Computed values

Task: estimate the r2SCAN+rVV10 result for a surface N atom (bonded to 3 Si, and to Si of the adsorbate; 1.5 Å below the adsorbate-free surface's top heavy atom) beside reacted Si2Cl6 (split into Cl4Si2 (on N and Si) and 2 × Cl (on Si)) on bare β-Si3N4(0001) (coverage 0.67 per nm²) (remark: the surface is metastable, as it has a lower form; other products may be lower).
Answer: minimum bond distance r_min(N–Si) 1.80 Å, longest N–Si bond length 1.82 Å and surface–adsorbate N–Si bond length 1.94 Å